DFT results

Task: estimate the r²SCAN result for Ca$_2$Pd$_3$O$_8$ (calcium palladium oxide) in R-3m, #166.
Answer: optical dielectric constant 6.23, ionic contribution to the dielectric constant 4.35, index of refraction 2.50, birefringence 0.638, reflectance R (hν < E$_g$) 0.183 and electronic polarizability volume 25.4 Å³ per formula unit

Task: estimate the r2SCAN+U result for LiInMo$_3$O$_8$ (lithium indium molybdenum oxide) in P3m1, #156.
Answer: optical dielectric constant 6.25, ionic contribution to the dielectric constant 7.19, index of refraction 2.50, birefringence 0.619, reflectance R (hν < E$_g$) 0.184 and electronic polarizability volume 21.8 Å³ per formula unit